1. triclinic CuP$_4$S$_3$Br [P$\bar{1}$]: r²SCAN+rVV10 shifted to the HSE06 gap long-wavelength limit of the optical refractive index n$_∞$ 2.43, optical permittivity ε$_{opt}$ 5.89, RI at 589 nm 2.57, long-wavelength Δn 0.213, birefringence at 589 nm 0.259, V-number 12
2. monoclinic La-Mg-Ni-In compound La$_2$Mg$_3$Ni$_2$In [Cm]: DFT (r2SCAN) ΔH$_f$ -0.33 eV atom⁻¹
3. tetragonal Mg-Pd-In compound Mg$_3$Pd$_2$In [P4/mmm]: DFT (r2SCAN) K$_0$ 73 GPa
4. Ca5Ir19P12 [P-62m]: DFT (r2SCAN) shortest Ir–P bond length 2.26 angstrom, shortest Ca–P bond length 2.94 angstrom
5. BaCaF4 [I41/amd]: DFT (r2SCAN) m*$_{DOS}$ (electrons) 0.54 mₑ, N$_c$ at room temperature 1e+19 cm⁻³, energy of the next conduction band above the lowest one 0.39 eV, hole effective mass 4.2 mₑ, hole DOS effective mass 11 mₑ, effective density of states in the valence band at room temperature 9.6e+20 cm⁻³
6. tetragonal Cs$_3$Pd$_2$Cl$_7$ (cesium palladium chloride) [I4/mmm]: hybrid DFT (HSE06) calculated direct band gap 2.20 eV
7. orthorhombic CaPd$_5$P$_2$ (calcium palladium phosphide) [Immm]: DFT (r2SCAN) ΔH$_f$ -0.72 eV atom⁻¹
8. Ba3Rh4Sn16 [I4/mmm], 119Sn Mössbauer spectrum: DFT (r2SCAN) ⟨δ⟩ relative to CaSnO$_3$ or SnO$_2$ 2.25 mm/s